Relaxed structures from a DFT study of the gas-phase ligand exchange ZrH2F2 + AlH3 → ZrH3F + AlH2F

They can include metastable forms and fragments. Learned potentials proposed many of the starting structures.

A free molecule (1 F, 3 H and 1 Zr atoms, singlet), relaxed in ωB97X-D3(BJ):
5
pbc="F F F"
Zr -0.015 0.005 -0.015
F 1.257 -0.38 1.316
H -0.428 1.806 0.064
H -1.526 -1.015 0.298
H 0.711 -0.415 -1.663

The reactants' complex (1 Al, 2 F, 5 H and 1 Zr atoms, singlet), relaxed in ωB97X-D3(BJ):
9
pbc="F F F"
Zr 0.404 -0.583 0.847
F 2.028 -0.015 1.666
F -0.807 -1.291 2.135
H 0.859 -1.994 -0.236
H -1.164 -0.569 -0.674
Al -0.597 0.914 -1.11
H -1.216 1.904 -2.151
H 0.961 0.385 -1.03
H -0.468 1.249 0.553
